Computed values

a mean-field microkinetic model on optB88-vdW//rev-vdW-DF2 (worse than guessing on published processes) gives CpRu(CO)2Et + NH3 thermal ALD of Ru on an Ru(10-11) substrate (doses: 10 Pa for 2 s then 100 Pa for 10 s, with 5 s purges) (remark: this model missed its lab check; the model has no sink for the precursor's carbon, so any that stays limits growth; self-limited growth, with solid C favoured) a net Ru gain per ALD cycle at a substrate temperature of 400 °C of 2.7 atoms/nm².